crystal, space group, theory, remark, formation enthalpy [eV atom⁻¹]
BaGa2B2S7, No. 155, SCAN, doubtful: it includes the strain energy of another functional's geometry, -0.86